| Crystal | Case | Theory | Remark | Result |
|---|---|---|---|---|
| bare Cu(111) | reaction Hf(NMe2)4 → Hf(NMe2)3* + NMe2* (Hf(NMe2)4 = tetrakis(dimethylamido)hafnium) at a full inhibitor layer of butyltrihydroxysilane (bound by Si(nBu)(OH)3 → SiC4H11O3* + ½ H2; 5.4 per nm²), 1.48 nm² cell | rev-vdW-DF2//r²SCAN+rVV10 | not checked against measurements; a surface atom is drawn up, over an unknown barrier; from a constrained structure, not a true saddle; its electronic state is in doubt; the reference layer relaxed to a lower form | transition-state energy (relative to the separated reactants) 3.19 eV; activation barrier (from the adsorbed state) 3.65 eV |
| clean tungsten (110) surface | reaction Mo(PhEt)2 → C16H19Mo* + H* (by C-H scission; Mo(PhEt)2 = bis(ethylbenzene)molybdenum) at a full inhibitor layer of aniline (bound by aniline → C6H6N* + ½ H2; 2.7 per nm²), less one molecule per cell,, 1.48 nm² cell, gas at 10 Pa | transition-state theory on r²SCAN+rVV10 | not checked against measurements; a structure isn't fully relaxed; assumes that the H is carried off; crowded by its periodic images; with estimated vibrations | log10 of the net rate per site in s⁻¹, ignoring competing reactions (150 °C) 4.2; log10 of the net rate per site in s⁻¹, ignoring competing reactions (250 °C) 4.1; log10 of the net rate per site in s⁻¹, ignoring competing reactions (350 °C) 4.1 |
| hydroxylated (1̄11) surface of monoclinic HfO₂ with terminal and bridging OH coverages of 2.3 and 2.3 nm⁻², respectively | MoCl5 adsorbed on a full inhibitor layer of aniline (bound by aniline + OH* → C6H6N* + H2O; 4.6 per nm²), 1.31 nm² cell | r²SCAN+rVV10 | not checked against measurements | molecular adsorption energy (negative if bound) -0.68 eV |
| Mo native oxide, modeled as a-MoO₃ with 4.1 OH/nm² | reaction O-H* + Ru(EtCp)2 → O-Ru(EtCp)* + EtCpH (Ru(EtCp)2 = bis(ethylcyclopentadienyl)ruthenium) at a full inhibitor layer of pyridine (bound by pyridine → C5H4N* + H*; 2.0 per nm²), less one molecule per cell,, 1.46 nm² cell, gas at 10 Pa | transition-state theory on rev-vdW-DF2//r²SCAN+rVV10 | not checked against measurements; a structure isn't fully relaxed; one patch of a glass that a learned potential made; with estimated vibrations | Arrhenius activation energy of desorption of the gaseous product (250 °C) 0.92 eV; log10 of the rate constant of desorption of the gaseous product in s⁻¹ (250 °C) 9.8 |
| amorphous Al2O3 with 7.2 OH per nm² | reaction C8H11O2Si* + H* → C6H6 + C2H6O2Si* at a full inhibitor layer of trimethoxy(phenyl)silane (bound by SiPh(OMe)3 + H* → SiC8H11O2* + CH4O; 1.8 per nm²), 1.11 nm² cell | optB88-vdW//r²SCAN+rVV10 | r2SCAN+rVV10 missed its lab check on layers' densities and losses; one patch of a glass that a learned potential made; the slab has a lower form | activation barrier 1.33 eV; reaction energy (to the separated products) 1.47 eV |
| a-SiO₂ with an OH site density of 4.1 sites/nm² | reaction Mo(MeCp)(CO)2(NO) → Mo(MeCp)(CO)(NO)* + CO (Mo(MeCp)(CO)2(NO) = dicarbonyl(methylcyclopentadienyl)(nitrosyl)molybdenum) at a full inhibitor layer of acetic acid (bound by AcOH + OH* → C2H3O2* + H2O; 3.4 per nm²), less one molecule per cell,, 1.45 nm² cell, gas at 10 Pa | transition-state theory on r²SCAN+rVV10 | not checked against measurements; an unconfirmed saddle; one patch of a glass that a learned potential made; the slab has a lower form; with estimated vibrations | log10 of the net rate per site in s⁻¹, ignoring competing reactions (150 °C) -15.6; log10 of the net rate per site in s⁻¹, ignoring competing reactions (250 °C) -13.0; log10 of the net rate per site in s⁻¹, ignoring competing reactions (350 °C) -11.2 |
| bare Ru(0001) versus hydroxylated hexagonal La2O3(0001), with 10.0 OH per nm² | initial uptake of tricarbonyl(2,3-dimethylbutadiene)ruthenium with no inhibitor, precursor at 10 Pa | transition-state theory on optB88-vdW//r²SCAN+rVV10 (no better than guessing on published processes) | r2SCAN+rVV10 missed its lab check on sticking probabilities; first steps on ideal surfaces, not a film's selectivity; the limits are for a further step that takes 1 s or no time; the slab has a lower form; this approach missed its lab check on selectivity; uptake on Ru(0001) may be too high | lower limit of log10 of the uptake rate on Ru(0001) over that on La2O3 (150 °C) 3.5; lower limit of log10 of the uptake rate on Ru(0001) over that on La2O3 (250 °C) 4.1; lower limit of log10 of the uptake rate on Ru(0001) over that on La2O3 (350 °C) 4.4; upper limit of log10 of the uptake rate on Ru(0001) over that on La2O3 (150 °C) 7.0; upper limit of log10 of the uptake rate on Ru(0001) over that on La2O3 (250 °C) 9.6; upper limit of log10 of the uptake rate on Ru(0001) over that on La2O3 (350 °C) 9.8 |
| clean (010) surface of orthorhombic NiSi (Pnma, b < a and b < c) | reaction Hf(NMe2)4 → Hf(NMe2)3* + NMe2* (Hf(NMe2)4 = tetrakis(dimethylamido)hafnium) at a full inhibitor layer of aniline (bound by aniline → C6H6N* + H*; 2.7 per nm²), 1.13 nm² cell, gas at 10 Pa | transition-state theory on r²SCAN+rVV10 | not checked against measurements; from a constrained structure, not a true saddle; the product can fall back, so it assumes a further step that takes 1 s; the slab has a lower form; with estimated vibrations | log10 of the net rate per site in s⁻¹, ignoring competing reactions (150 °C) -38.4; log10 of the net rate per site in s⁻¹, ignoring competing reactions (250 °C) -35.1; log10 of the net rate per site in s⁻¹, ignoring competing reactions (350 °C) -32.8 |
| Cl/Si(100)-(2×1) at one Cl per dimer atom | tricarbonyl(trimethylenemethane)ruthenium adsorbed, 1.18 nm² cell | optB88-vdW//r²SCAN+rVV10 | not checked against measurements | molecular adsorption energy (negative if bound) -0.48 eV |
| Mo(110)-(2×1)-O (0.5 ML, threefold hollow sites) | reaction [C4H9S]* + Ru(EtCp)2 → EtCp* + [C4H9S]Ru(EtCp) (Ru(EtCp)2 = bis(ethylcyclopentadienyl)ruthenium) at a full inhibitor layer of butanethiol (bound by BuSH → C4H9S* + ½ H2; 5.0 per nm²), less one molecule per cell,, 1.82 nm² cell | r²SCAN+rVV10 | not checked against measurements; a higher saddle may lie on the way; from a constrained structure, not a true saddle; the reference layer relaxed to a lower form | transition-state energy (relative to the separated reactants) 2.83 eV; activation barrier (from the adsorbed state) 3.48 eV |
| pristine (100) surface of TiN | reaction Ru(EtCp)2 → C14H17Ru* + H* (by C-H scission, on the surface's metal atoms; Ru(EtCp)2 = bis(ethylcyclopentadienyl)ruthenium) at a full inhibitor layer of diethyl disulfide (bound by Et2S2 → 2 C2H5S*; 2.8 per nm²), 1.78 nm² cell | r²SCAN+rVV10 | not checked against measurements; from a constrained structure, not a true saddle; its electronic state is in doubt | transition-state energy (relative to the separated reactants) 2.19 eV; activation barrier (from the adsorbed state) 2.85 eV; shift of the transition-state energy by the inhibitor (inhibited less uninhibited surface, each at its best site) 1.86 eV |
| clean ruthenium (0001) surface | reaction Hf(MeCp)2Me2 → C14H19Hf* + H* (by C-H scission; Hf(MeCp)2Me2 = dimethylbis(methylcyclopentadienyl)hafnium), 1.57 nm² cell | optB88-vdW//r²SCAN+rVV10 | r2SCAN+rVV10 missed its lab check on barriers; a higher saddle may lie on the way; a lower path may exist | transition-state energy (relative to the separated reactants) -1.67 eV |
| GaN(0001) with 75% of the surface Ga atoms bearing OH and 25% bearing H₂O | reaction O-H* + HfCl4 → O-HfCl3* + HCl, 1.05 nm² cell, gas at 10 Pa | transition-state theory on r²SCAN+rVV10 | not checked against measurements; other bonds change too; the polar slab has an unscreened field; the slab has a lower form | Arrhenius activation energy of desorption of the gaseous product (250 °C) 0.29 eV; log10 of the prefactor of desorption of the gaseous product in s⁻¹ (250 °C) 14.4; log10 of the rate constant of desorption of the gaseous product in s⁻¹ (250 °C) 11.7 |
| amorphous Ta2O5 with 4.7 OH per nm², carrying the product of O-H* + Ru(EtCp)(NC4H4) → O-Ru(EtCp)* + pyrrole | reaction Ru(EtCp)* + H2 → RuH* + EtCpH, 1.27 nm² cell, gas at 10 Pa | transition-state theory on ωB97M-V//r²SCAN+rVV10 | not checked against measurements; one patch of a glass that a learned potential made; the slab has a lower form | Arrhenius activation energy of desorption of the gaseous product (250 °C) 1.79 eV; log10 of the rate constant of desorption of the gaseous product in s⁻¹ (250 °C) 1.6 |
| wurtzite CoO(0001) with 5.7 bridging OH per nm² (a model of cobalt's native oxide) | reaction O-H* + MoO2Cl2 → O-MoO2Cl* + HCl at a full inhibitor layer of 3-hexyne (bound by hexyne + H* → C6H11*; 2.8 per nm²), less one molecule per cell,, 1.40 nm² cell, gas at 10 Pa | transition-state theory on optB88-vdW//r²SCAN+rVV10 | not checked against measurements; other bonds change too; this method nearly closes the oxide's gap; with estimated vibrations | log10 of the net rate per site in s⁻¹, ignoring competing reactions (250 °C) 4.2; log10 of the net rate per site in s⁻¹, ignoring competing reactions (400 °C) 4.2; log10 of the net rate per site in s⁻¹, ignoring competing reactions (550 °C) 4.1 |
| amorphous TiO2 with 4.1 OH per nm², carrying the product of O-H* + MoOCl4 → O-MoOCl3* + HCl | reaction MoOCl3* + H2 → MoHCl3(OH)*, 1.46 nm² cell | r²SCAN+rVV10 | one patch of a glass that a learned potential made | Bader charge of the reacting Mo atom at the transition state 2.47 e; Bader charge of the reacting O atom at the transition state -0.95 e |
| model native oxide of W: a-WO₃, 4.1 OH nm⁻² | reaction Ru(PhEt)(Et-chd) → Ru(PhEt)* + Et-chd (Ru(PhEt)(Et-chd) = (1-ethyl-1,4-cyclohexadiene)(ethylbenzene)ruthenium), 1.46 nm² cell, gas at 10 Pa | transition-state theory on r²SCAN+rVV10 | this method missed its lab check on sticking probabilities; a lower path may exist; an electron probably moves on adsorption; an upper limit; crowded by its periodic images; from a constrained structure, not a true saddle; one patch of a glass that a learned potential made; the adsorbed molecule is an ion; with estimated vibrations | Arrhenius activation energy of the reaction from the adsorbed state (250 °C) 1.04 eV; log10 of the prefactor of the reaction from the adsorbed state in s⁻¹ (250 °C) 12.4; log10 of the rate constant of the reaction from the adsorbed state in s⁻¹ (250 °C) 2.4 |